1. S on an Al site at the Σ5 (310)[001] symmetric tilt grain boundary of θ-phase CuAl2, solute at its minimum-energy site, area per solute 0.91 nm²: DFT-r2SCAN shortest S-Al distance from the solute 2.37 Å, S solute charge from Bader analysis -1.78 e, Voronoi polyhedral volume of the S solute atom 16.5 Å3